First-principles data

TiNi12Si3 (space group P4/mmm) by r2SCAN => Ti 3d PDOS at EF (states/eV/Ti atom) 0.13, Ni 3d PDOS at EF (states/eV/Ni atom) 0.54, Si 3p PDOS at EF (states/eV/Si atom) 0.11
YZn5 (space group P6/mmm) by r2SCAN => mean Bader atomic volume of yttrium 16.6 Å^3, mean Bader atomic volume of zinc 17.2 Å^3